First-principles data

Task: estimate the ωB97M-V//r2SCAN+rVV10 result for the ligand transfer F* + AlCl(CH3)2 → CH3* + AlFCl(CH3), which hands CH3 to a top Ca atom (originally bonded to 7 F) on CaF2(111) (1.52 nm² cell) (remark: not checked against measurements).
Answer: adsorption energy before reaction (negative if bound) -1.74 eV and reaction energy (from the separated reactants to the separated products) 1.19 eV

Task: estimate the HISS result for the point defect Te$_{O}$ in sapphire (Al$_{2}$O$_{3}$) (net spin 0 μB at charge +2 and 1 μB at charge +1) (remark: this method missed its lab check).
Answer: transition level above valence band (+2/+1) 4.18 eV and transition level below conduction band (+2/+1) 5.27 eV

Q: What does r2SCAN with HSE06 band edges give for the point defect Ru$_{Bi}$ in orthorhombic SrBi$_{2}$Ta$_{2}$O$_{9}$ (Cmc2$_{1}$, orthorhombic) (remark: such peaks were too low in GaN)?
A: The emission peak if radiative (hole capture at charge +1) is 1.19 eV.

Q: What does PBE0-D3(BJ) on r2SCAN+rVV10 geometries give for the reaction Si-N + CH3OH → Si-OCH3 + H-N of one molecule with one Si-N bond in a-SiBCN containing 8 at.% H (Si$_{28}$B$_{24}$N$_{54}$C$_{8}$H$_{10}$ cell) (at one 1.77 Å bond picked for a low transition state, with the attacked Si bonded to 3 N and 1 C, and the leaving N to 1 H, 1 B and 1 Si at angles of 108° and 146° to the bond) (remark: not checked against measurements; the glass is a bond-switching model; other bonds change too; this glass's gap and easiest reactions may be those of defects)?
A: The energy of the molecule beside the bond before it reacts (relative to the free gas and the empty glass) is -0.32 eV.

Task: estimate the PBEsol + non-self-consistent spin-orbit coupling on rescaled r2SCAN geometries result for a free-standing 1.25 nm thick (101) film of IrSi (Pnma) (18 atomic layers, both faces Ir-terminated and cut 0.21 Å above the next Si layer, 300 K, current along [010]) (remark: not checked against measurements; functionals differ widely on its moments).
Answer: ballistic conductance per width 10.5 G₀/nm, ballistic conductance per cross-sectional area 0.654 ×10¹⁵ S/m², ratio to the bulk's ballistic conductance per area 0.963 and ratio to the bulk's conductivity (at the same constant relaxation time) 0.615

Task: estimate the CCSD(T)//ωB97X-D3(BJ) result for the gas-phase dissociation GeCl2(NMe3) → GeCl2 + NMe3 (remark: not checked against measurements).
Answer: bond dissociation energy at 0 K 1.22 eV

Q: What does r2SCAN+rVV10 give for the band of the rock of CH3 bonded to Mo and Si (mixed with the rock of CH3 bonded to Si; the highest in wavenumber of 3 such; one mode per cell) at the reacting site before the step Cl* + SiMe3* → SiMe3Cl (earlier: SiMe3Cl dissociates at its bond to Cl) on clean Mo(110) (1.1 nm² cell) (remark: not checked against measurements)?
A: The infrared intensity (per cell, field normal to the surface) is 30 km/mol.

Q: What does r2SCAN on r2SCAN+rVV10 geometries give for a C atom (bonded to 3 H and C) of intact adsorbed HNEtMe on bare Cu(111) (coverage 1.14 per nm²) (remark: the hole is probably overscreened in this small cell)?
A: The Bader charge of C (with the core hole, counting its charge) is -1.11 e and the adsorbate's gain of Bader electrons with the core hole (which overstates the charge transfer) is 0.34.

Q: What does r2SCAN meta-GGA give for an O atom (bonded to 4 In; 2.97 Å from the defect) at interstitial H (charge -1; as a hydroxyl; nearest metals In at 2.6 Å, In at 2.7 Å, In at 2.7 Å, In at 3.0 Å and In at 3.1 Å) in a-InZnO (In:Zn = 5:1) (remark: not checked against measurements; a learned potential made the glass; it may ionize in a larger cell; metals trap two of the electrons, and in HSE06 such forms are almost never as stable as charge +1; includes a lasting rearrangement of the glass; without the cell's charged background, about 0.2 eV higher per unit of positive charge; with the core hole its sign may differ)?
A: The initial-state O 1s binding-energy shift (relative to its element's mean in the defect-free film) is -0.14 eV and the initial-state O 1s binding-energy shift (relative to the same atom without the defect) is -0.43 eV.

Q: What does r2SCAN+rVV10 give for HfO$_{2}$ in the tetragonal P42/nmc structure with Tb replacing 6.25% of the cations, charge-balanced by vacancies on 1.56% of the O sites (stress-free, one quasi-random Hf30Tb2O63 cell)?
A: The volume per cation site is 33.17 Å³.

Task: estimate the rev-vdW-DF2 result for the reaction Ru(C6H6)(chd)* → Ru(chd)* + C6H6* on Ru(10-15) precovered with 5.9 CO per nm² (1.69 nm² cell, chd: 1,3-cyclohexadiene) (remark: this method missed its lab check on clean surfaces' barriers; an adsorbate's ring lies on the surface, and has nearly left its metal; the barrier may be too high, as the path starts above the reactants' lowest state).
Answer: activation barrier from the adsorbed reactant 0.55 eV

Task: estimate the LAK on r2SCAN geometries result for a Ga atom (bonded to 4 O at 1.83 to 1.89 Å) (the highest in coupling of 3 such) in a-GaZnO (Ga:Zn = 1:1) (defect-free, quenched sample 7) (remark: such values missed their lab check; a learned potential made the glass).
Answer: quadrupole coupling C_Q of ⁷¹Ga 31.3 MHz

Task: estimate the ωB97M-V/C-PCM//B3LYP-D4 result for the In(OH)$_{2}$(H$_{2}$O)-PH$_{2}$ + H$_{2}$O$_{2}$ reaction in water (In–P bond oxidation, cluster model of InP) (6 further explicit waters, etchant at 1 mol/L, multistep oxidation) (remark: this method missed its lab check; probably too high, as this functional overestimates saddles with a long O-O bond; the metal has fewer neighbors than in many solids, so may react far more easily than its film; the metal may hold too few waters; ωB97M-V's barriers on metals are below measured ones).
Answer: Gibbs energy barrier at 25 °C (largest rise from the reactants or any minimum reached first) 129.2 kJ/mol and log10 of the Eyring rate per bond in s⁻¹ (25 °C, 1 mol/L of etchant) -9.8

Task: estimate the rev-vdW-DF2 result for the CH$_{3}$CC/NiAl(110) adsorption system (Al/Ni-terminated, 5.3 Al(CH$_{3}$)/nm² preadsorbed) (0.94 nm² cell).
Answer: net Bader charge on the adsorbate -1.03 e, work function change on adsorption -0.25 eV and highest harmonic wavenumber of the adsorbate 2994 cm-1

Q: What does r2SCAN+rVV10 + transition-state theory with a kT/h prefactor give for an O vacancy near where SiO$_{2}$ meets the (11-20) face of 4H-SiC (5.0 Å into the amorphous SiO2 from interface 1, total charge 0, reaction: Si-Si + H2 → Si-H + H-Si) (remark: one path at one site in one model; not checked against measurements)?
A: The log10 of the zero-point-corrected forward rate per second (at 125 °C) is -11.3, the log10 of the zero-point-corrected forward rate per second (at 400 °C) is -1.2, the log10 of the zero-point-corrected reverse rate per second (at 125 °C) is -23.2 and the log10 of the zero-point-corrected reverse rate per second (at 400 °C) is -8.2.

Q: What does r2SCAN+rVV10 give for a top Hf atom (originally bonded to 4 O and 3 Cl) carrying 3 tfac (the surface has 3 Cl fewer; tfac = trifluoroacetylacetonate) on chlorinated monoclinic HfO2(-111), with 9.2 Cl per nm² (1.31 nm² cell) (remark: crowded by its periodic images; includes the strain of a crowded layer)?
A: The Bader charge of the Hf atom is 2.75 e, the total Bader charge of the ligands is -2.03 e, the outward displacement of the Hf atom is 2.57 Å, the length of the Hf atom's shortest bond to the surface is 2.05 Å and the number of the Hf atom's remaining bonds to the surface is 2.

Task: estimate the r2SCAN on HSE06 geometries result for the N$_{O}$–N$_{O}$ pair in Si$_{2}$N$_{2}$O (Cmc2$_{1}$, orthorhombic) (charge +1, spin 1/2, about Cs symmetry, nucleus: Si with 4 N at 1.69 to 1.84 Å, 2.7 Å from the atom with the most spin, mean of 2 alike) (remark: the isotropic part lacks core polarization).
Answer: isotropic ²⁹Si hyperfine coupling a 13.9 MHz and axial ²⁹Si hyperfine coupling b (A∥ = a + 2b) -0.91 MHz

Task: estimate the r2SCAN + harmonic transition-state theory result for B migration by the interstitial mechanism in V2AlC (P63/mmc) (in the slowest direction, along [001]) (remark: not checked against measurements; most of the impurity would be trapped at vacancies, so a measured diffusivity would be lower).
Answer: log10 of the diffusivity in m²/s (100 °C) -43.2, log10 of the diffusivity in m²/s (400 °C) -26.5, log10 of the diffusivity in m²/s (800 °C) -18.8, activation energy of diffusion (Arrhenius slope at 400 °C) 2.77 eV and log10 of the diffusion prefactor D0 in m²/s (400 °C) -5.8

Task: estimate the r2SCAN ΔSCF on HSE06 geometries result for a Hf atom (bonded to 6 O at 2.03 to 2.58 Å and 1 N at 2.14 Å; bonded to the added N; 0.8 Å into the orthorhombic Hf0.5Zr0.5O2 from the interface) at an O vacancy with added N (charge +1; 0.6 Å into the orthorhombic Hf0.5Zr0.5O2 from the interface) in a stack of orthorhombic-phase (100) Hf$_{0.5}$Zr$_{0.5}$O$_{2}$ on top of a-SiO$_{2}$ (remark: atoms' shifts narrowly missed their lab check; one small model of the interface; the alloy is an ordered stand-in; includes a wider rearrangement of the stack; the frozen core made Hf's shifts 21% too large in test molecules).
Answer: core-level Hf 4f binding-energy shift (relative to the same atom without the defect) -0.03 eV

Task: estimate the r2SCAN with HSE06 band edges + a hydrogenic model with r2SCAN's band mass result for the point defect Si$_{Al}$ in ordered AlSb$_{0.125}$As$_{0.875}$ (F-43m, cubic) (an ordered alloy, on the 16e site with 3 As + 1 Sb neighbours at a mean 2.49 Å, in the growth that favours it most, with chemical potentials relative to the elements of 0 eV for Si and -0.54 eV for Al) (remark: not checked against measurements).
Answer: formation energy with Fermi level at valence band top (charge 0) 1.33 eV

Q: What does rev-vdW-DF2 give for CH$_{3}$ adsorbed on F-precovered (15.0 nm⁻²) Al-terminated Al$_{3}$Ti(110) (1.4 nm² cell) (remark: this method missed its lab check on clean surfaces; the surface itself rearranges; the layer rearranges into a lower form than its reference; may include a further rebuilding of the surface)?
A: The adsorption energy (negative if bound) is -2.70 eV and the change in adsorption energy from the clean surface (positive if weaker) is -0.76 eV.

Task: estimate the HSE06 hybrid DFT result for the Si$_{B}$–Be$_{B}$ pair in zinc-blende BN (in its lowest form at each charge) (remark: not checked against measurements).
Answer: change in formation energy at a hydrostatic volume change of -1.5% (charge 0) 345 meV, change in formation energy at a hydrostatic volume change of +1.5% (charge 0) -338 meV, change in formation energy at -2% biaxial strain in the (001) plane in the most favourable orientation (charge 0) 674 meV, change in formation energy at +2% biaxial strain in the (001) plane in the most favourable orientation (charge 0) -726 meV, change in formation energy at -1% strain under uniaxial stress along [110] in the most favourable orientation (charge 0) 162 meV and change in formation energy at +1% strain under uniaxial stress along [110] in the most favourable orientation (charge 0) -190 meV

Q: What does optB86b-vdW on r2SCAN geometries give for Sb migration by the vacancy mechanism in Au (Fm-3m) (on Au's site, paired with a vacancy of Au) (remark: the same calculation in r2SCAN missed its lab check on differences between solutes)?
A: The activation energy of diffusion with equilibrium vacancies is 1.06 eV and the activation energy of diffusion at a fixed vacancy concentration is 0.45 eV.

Q: What does HSE06 hybrid DFT give for La on Zr's site next to Y on Zr's site in ZrSiO4 (I41/amd) (charge 0, spin 1, about C1 symmetry, nucleus: Y with 8 O at 2.20 to 2.62 Å, part of the defect, 6.04 Å from the atom with the most spin) (remark: the defect's images may have set the spin's place; the isotropic part lacks core polarization)?
A: The isotropic ⁸⁹Y hyperfine coupling a is 4.32 MHz and the axial ⁸⁹Y hyperfine coupling b (A∥ = a + 2b) is -0.90 MHz.

Q: What does ωB97M-V/SMD//B3LYP-D4 give for H$_{3}$O⁺-assisted hydrolysis of Al(OH)F(H$_{2}$O)–OAl(OH)$_{2}$(H$_{2}$O) (a cluster mimicking Al$_{2}$O$_{3}$) at the Al–O bond in water (3 further explicit waters, etchant at 1 mol/L, hydrolysis) (remark: this method missed its lab check; includes the metal's uptake of water; the metal may hold too few waters; forms with a further bridge, which can be much lower, were left out)?
A: The electronic energy of the product complex relative to the separated reactants is -124.5 kJ/mol.

Task: estimate the r2SCAN meta-GGA result for As on Si's site at the C core of the 90° Shockley partial in SiC (F-43m, cubic) (Burgers vector 1/6⟨112⟩, line along ⟨110⟩, glide plane (111), core structure: glide set, with the double-period reconstruction, one defect per 12.3 Å of line).
Answer: distance from As to its nearest atom (at the core, charge +1) 1.89 Å, Löwdin charge of As (at the core, charge +1) 1.09 e, distance of its best site from the core's centre (charge +1) 0.9 Å and excess Voronoi volume of its best site in the clean core (charge +1) 4.4 %

Q: What does optB88-vdW//rev-vdW-DF2 give for bond scission in Co(CO)$_{3}$(NO)* to give Co(CO)$_{2}$(NO)* and CO* on Si-terminated CoSi$_{2}$(111) with a pre-existing I adlayer of 5.4 atoms per nm² (1.12 nm² cell) (remark: the same calculation in rev-vdW-DF2 missed its lab check on clean surfaces' barriers; DFT didn't follow the whole path)?
A: The activation barrier from the adsorbed reactant is 0.83 eV and the energy of the transition state relative to the gas-phase reactant is 0.38 eV.

Q: What does harmonic transition-state theory on RPBE//rev-vdW-DF2 give for the dissociation step *CHCHO → *HCO + *CH on the (100) facet of Rh?
A: The log10 of the forward rate constant in s⁻¹ (200 °C) is 2.7, the log10 of the forward rate constant in s⁻¹ (300 °C) is 4.6, the log10 of the forward rate constant in s⁻¹ (400 °C) is 5.9 and the log10 of the backward rate constant in s⁻¹ (300 °C, per site at unit coverages) is -1.8.

Q: What does HSE06 on r2SCAN geometries give for an In atom (bonded to 6 O; 2.64 Å from the defect) at an O vacancy (charge 0; the missing O was bonded to 2 In and 1 Ga; nearest metals In at 1.6 Å, Ga at 1.7 Å, In at 2.6 Å, In at 3.3 Å and In at 3.6 Å) in a-InGaO (In:Ga = 2:1) (remark: such values missed their lab check, which had only other elements; a learned potential made the glass)?
A: The quadrupole coupling C_Q of ¹¹⁵In is -334 MHz.

Q: What does r2SCAN with semicore states give for an In atom (bonded to 6 O at 2.07 to 2.26 Å) in amorphous InGaZnO_x (In/Ga/Zn molar ratio 10/1/1) (defect-free, quenched sample 6) (remark: such values missed their lab check, which had only other elements; a learned potential made the glass)?
A: The quadrupole coupling C_Q of ¹¹⁵In is 93 MHz.

Task: estimate the r2SCAN+rVV10//rev-vdW-DF2 result for the reaction Cu(dmap)2* → Cu(dmap)* + dmap* on Al-terminated θ-CuAl2(001) precovered with 5.5 CH3 per nm² (1.83 nm² cell, dmap: 1-dimethylamino-2-propoxide) (remark: the same calculation in rev-vdW-DF2 missed its lab check on clean surfaces' barriers; the surface itself rearranges; the layer rearranges into a higher form than its reference, and a lower one may exist; the clean surface's value is doubtful).
Answer: energy of the transition state less that on the clean surface, both relative to the gas 1.26 eV

Q: What does rev-vdW-DF2 give for atomic P on the Si/Ti-terminated C54-TiSi2(131) surface (axes a < b < c, 1.4 P atoms/nm², most stable site) (remark: this method missed its lab check on pure metals)?
A: The adsorption energy (P taken from gaseous PH3 minus 3/2 H2, negative if exothermic) is -1.79 eV.